MnRhO4 [Cmmm] / r2SCAN+U / 3d orbital population per Mn atom (occupied states): 4.8 / manganese 3d band centre (filled states only, Fermi level at zero): -4.96 eV / 4d orbital population per Rh atom (occupied states): 6.9 / rhodium 4d band centre (filled states only, Fermi level at zero): -3.65 eV / 2p orbital population per O atom (occupied states): 4.9 / oxygen 2p band centre (filled states only, Fermi level at zero): -4.27 eV
ordered Hf<sub>0.5</sub>Zr<sub>0.5</sub>PdSn [Pm] / r²SCAN / 5d orbital population per Hf atom (occupied states): 2.9 / VBM-referenced center of mass of the occupied Hf 5d partial DOS: -2.27 eV / 4d orbital population per Zr atom (occupied states): 2.9 / VBM-referenced center of mass of the occupied Zr 4d partial DOS: -2.12 eV / 4d orbital population per Pd atom (occupied states): 9.1 / VBM-referenced center of mass of the occupied Pd 4d partial DOS: -4.03 eV
C<sub>2</sub>NbP<sub>2</sub>V<sub>3</sub> [P3m1] / r²SCAN / 4d orbital population per Nb atom (occupied states): 4.2 / 3d orbital population per V atom (occupied states): 3.9 / vanadium 3d band centre (filled states only, Fermi level at zero): -3.14 eV / 2p orbital population per C atom (occupied states): 3.3 / carbon 2p band centre (filled states only, Fermi level at zero): -4.66 eV / 3p orbital population per P atom (occupied states): 3.6
Cr<sub>2</sub>GeNiO<sub>6</sub> [R3] / r2SCAN+U / 3d orbital population per Ni atom (occupied states): 8.2 / VBM-referenced center of mass of the occupied Ni 3d partial DOS: -2.85 eV / 3d orbital population per Cr atom (occupied states): 4.1 / VBM-referenced center of mass of the occupied Cr 3d partial DOS: -2.11 eV / 4s orbital population per Ge atom (occupied states): 0.6 / VBM-referenced center of mass of the occupied Ge 4s partial DOS: -8.04 eV
Am<sub>2</sub>Ba<sub>3</sub>CaO<sub>9</sub> [P-3m1] / r²SCAN / 5p orbital population per Ba atom (occupied states): 5.9 / VBM-referenced center of mass of the occupied Ba 5p partial DOS: -11.84 eV / 6d orbital population per Am atom (occupied states): 1.6 / VBM-referenced center of mass of the occupied Am 6d partial DOS: -3.43 eV / 5f orbital population per Am atom (occupied states): 5.8 / VBM-referenced center of mass of the occupied Am 5f partial DOS: -1.32 eV
CoGeTeO6 [P-31c] / r2SCAN+U / 5s orbital population per Te atom (occupied states): 0.7 / VBM-referenced center of mass of the occupied Te 5s partial DOS: -9.99 eV / 5p orbital population per Te atom (occupied states): 1.3 / VBM-referenced center of mass of the occupied Te 5p partial DOS: -5.73 eV / 2p orbital population per O atom (occupied states): 5.0 / VBM-referenced center of mass of the occupied O 2p partial DOS: -3.02 eV
MgRh<sub>4</sub>Si<sub>3</sub>Y<sub>2</sub> [P-4m2] / r²SCAN / 4d orbital population per Y atom (occupied states): 2.0 / yttrium 4d band centre (filled states only, Fermi level at zero): -2.80 eV / 4d orbital population per Rh atom (occupied states): 8.5 / rhodium 4d band centre (filled states only, Fermi level at zero): -3.10 eV / 3p orbital population per Si atom (occupied states): 2.9 / silicon 3p band centre (filled states only, Fermi level at zero): -3.79 eV
B<sub>6</sub>TaTi<sub>4</sub> [Cmmm] / r²SCAN / 3d orbital population per Ti atom (occupied states): 2.8 / titanium 3d band centre (filled states only, Fermi level at zero): -1.85 eV / 5d orbital population per Ta atom (occupied states): 3.9 / tantalum 5d band centre (filled states only, Fermi level at zero): -4.24 eV / 2p orbital population per B atom (occupied states): 2.6 / boron 2p band centre (filled states only, Fermi level at zero): -4.25 eV
CsNpO<sub>6</sub>Os [Imma] / r²SCAN / 5d orbital population per Os atom (occupied states): 5.2 / VBM-referenced center of mass of the occupied Os 5d partial DOS: -4.66 eV / 2p orbital population per O atom (occupied states): 4.7 / VBM-referenced center of mass of the occupied O 2p partial DOS: -3.84 eV
AuO [C2/m] / r2SCAN+rVV10 / 5d orbital population per Au atom (occupied states): 9.1 / VBM-referenced center of mass of the occupied Au 5d partial DOS: -3.94 eV / 2p orbital population per O atom (occupied states): 4.9 / VBM-referenced center of mass of the occupied O 2p partial DOS: -5.17 eV
La5YBi6 [C2/m] / r2SCAN+rVV10 / 6p orbital population per Bi atom (occupied states): 3.7 / bismuth 6p band centre (filled states only, Fermi level at zero): -1.79 eV
As<sub>3</sub>C<sub>3</sub>Ta<sub>4</sub>V<sub>2</sub> [C2/c] / r²SCAN / 5d orbital population per Ta atom (occupied states): 3.9 / 3d orbital population per V atom (occupied states): 3.9 / vanadium 3d band centre (filled states only, Fermi level at zero): -2.71 eV / 2p orbital population per C atom (occupied states): 3.3 / carbon 2p band centre (filled states only, Fermi level at zero): -5.00 eV / 4s orbital population per As atom (occupied states): 1.5